Calculated properties

## CsInIBr [Pm, #6]
r2SCAN+rVV10 results
electron effective mass along a direction 8° from [100]: 0.41 m₀
effective electron mass in the b direction: 0.75 m₀
electron effective mass along a direction 8° from the reciprocal axis c*: 1.0 m₀

## C35H33NO4S [P1, #1]
r2SCAN+rVV10 results
me* at 9° from [101]: 16 m₀

## Ag3Bi3TiSe8 [R-3m, #166]
r2SCAN+rVV10 results
in-plane electron effective mass m*ab: 1.8 m₀
c-axis electron effective mass: 1.4 m₀

## Bi6O7Cl3F [Pnma, #62]
r2SCAN results
effective electron mass in the b direction: 0.42 m₀
a-axis electron effective mass: 1.0 m₀
c-axis electron effective mass: 5.9 m₀

## YScNpO6 [P-31c, #163]
r2SCAN results
in-plane electron effective mass m*ab: 18 m₀
c-axis electron effective mass: 38 m₀

## KSr2OsO5 [Immm]
r2SCAN results
a-axis electron effective mass: 0.69 m₀
c-axis electron effective mass: 12 m₀
effective electron mass in the b direction: 32 m₀

## Cs5TcO4F2 [Amm2, #38]
r2SCAN+rVV10 results
effective electron mass in the b direction: 0.59 m₀
c-axis electron effective mass: 0.69 m₀
a-axis electron effective mass: 0.88 m₀

## potassium hexaiodorhenate [P2_1/c, #14]
r2SCAN+rVV10 results
effective electron mass in the b direction: 0.98 m₀
a-axis electron effective mass: 1.1 m₀

## NaAgAl2S4 [I-42m, #121]
r2SCAN results
in-plane electron effective mass m*ab: 0.29 m₀
c-axis electron effective mass: 0.35 m₀

## AgAlTeSe [Cc, #9]
r2SCAN+rVV10 results
electron effective mass along a direction 3° from the reciprocal axis c*: 0.15 m₀
effective electron mass in the b direction: 0.16 m₀
electron effective mass along a direction 3° from [100]: 0.16 m₀

## V3SBr4Cl3 [Cm, #8]
r2SCAN+U+rVV10 results
c-axis electron effective mass: 6.0 m₀
effective electron mass in the b direction: 24 m₀

## DyCuOSe [P4/nmm, #129]
r2SCAN results
in-plane electron effective mass m*ab: 0.24 m₀
c-axis electron effective mass: 0.39 m₀